Simulation summary

r2SCAN+rVV10 predicts that hexagonal Ba1 Li1 Sb1(10-13) surface (space group P63/mmc) (remark: perhaps lowered by a distortion) has a specific surface energy of 0.71 J m⁻². DFT (r2SCAN) gives monoclinic Ag1 Ga2 K1 O4(101) surface (space group Pc) a specific surface energy of 0.93 J m⁻².